Calculated properties

crystal  functional  remark  maximum possible log10 k∞ at 200 °C, k∞ in s⁻¹  maximum possible log10 k∞ at 300 °C, k∞ in s⁻¹  maximum possible log10 k∞ at 400 °C, k∞ in s⁻¹
gas-phase reaction SiCl2 → SiCl + Cl  a collision-limit estimate on ωB97M-V//PBE0-D3(BJ)  not checked against measurements  -32.7  -24.2  -18.2